When α-rhombohedral B is calculated with DFT (PBEsol), the hole mass (harmonic mean over directions) is 0.277 m_e. Measurements on B (β-rhombohedral, R-3m) find a hole mass of 1.8 m_e.
We ran DFT (PBE) on MgZn3O4 (P3m1) ((10-10) plane strained biaxially by -1.5%) and found that its hole mass (harmonic mean over directions) is 0.819 m_e, its energy relative to the unstrained cell is 3.396 meV/atom and its mean in-plane stress, positive in tension is -2.649 GPa.
When Ba2TiSnO6 (Amm2) (+2.4% uniaxial strain along [100], other dimensions held) is calculated with optB88-vdW (remark: doubtful), the hole mass (harmonic mean over directions) is 1.178 m_e.
When MoSSe (P3m1) is calculated with GFN1-xTB (tight binding) (remark: doubtful: it relaxed to a cell whose proportions differ from the given one's by over 8%), the hole mass (harmonic mean over directions) is 1.414 m_e.
When Pb2ZrTiO6 (P4mm) ((001) biaxial strain, ε_∥ = +2.4%, ε_⊥ = 0) is calculated with DFT (LDA), the hole mass (harmonic mean over directions) is 0.598 m_e.
We ran DFT (r2SCAN) on cubic perovskite GeTiO3 (remark: doubtful) and found that its hole mass (harmonic mean over directions) is 1.448 m_e.
We ran DFT (PBEsol) on anatase HfO2 (remark: doubtful) and found that its hole mass (harmonic mean over directions) is 1.061 m_e.
When MgCd2HgTe4 (Cm) (-2.4% [001] uniaxial strain) is calculated with DFT (PBEsol), the hole mass (harmonic mean over directions) is 0.163 m_e, the energy relative to the unstrained cell is 2.394 meV/atom and the uniaxial stress, positive in tension is -0.881 GPa.
When YGa2AlN4 (P-42m) is calculated with DFT (LDA), the hole mass (harmonic mean over directions) is 1.202 m_e.
We ran PBE+D3(BJ) on W2S3Se (Cm) (at 2 GPa) and found that its hole mass (harmonic mean over directions) is 0.613 m_e.
When Ga4P3As (Amm2) is calculated with DFT (PBE), the hole mass (harmonic mean over directions) is 0.193 m_e.
When Zn4SSe2Te (Pmm2) is calculated with DFT (PBE), the hole mass (harmonic mean over directions) is 0.252 m_e.
We ran DFT (LDA) on GaAlAs2 (Cm) and found that its hole mass (harmonic mean over directions) is 0.181 m_e.
We ran WC on AgLuS2 (R-3m) and found that its hole mass (harmonic mean over directions) is 0.315 m_e.
We ran DFT (LDA) on ScAl3N4 (P3m1) (at 16 gigapascals) and found that its hole mass (harmonic mean over directions) is 1.202 m_e.
When Al6As5Sb (Cm) is calculated with DFT (PBEsol), the hole mass (harmonic mean over directions) is 0.274 m_e.